DFT results

* wurtzite AlN co-doped with Be on 8.33% of cation sites and O on 8.33% of anion sites, fully relaxed, single Al44Be4N44O4 SQS: DFT (LDA) (remark: not checked against measurements) unit-cell parameter a 3.073 Å, c-axis lattice constant 4.898 Å